Rb6Te5Se in P31m, no. 157 was studied in r²SCAN (remark: doubtful: the cell and its end members may not have kept one structure), where its enthalpy of mixing ΔH_mix from the P-62m end members RbSe and RbTe equals 2.178 meV atom⁻¹.